DFT results

We ran r2SCAN+rVV10 on wurtzite GaN co-doped with Zn (16.7% of cation sites) and Si (16.7% of cation sites) (film orientation (0001), 0% biaxial strain, Ga₃₂Zn₈Si₈N₄₈ simulation cell, one quasi-random structure) and found that its volume per cation site is 22.01 Å3, its ratio of the c to the a lattice parameter is 1.629, its mean dimensionless internal parameter, u is 0.3763 and its in-plane film stress, averaged over the two in-plane directions (tensile > 0) is 0.0 GPa.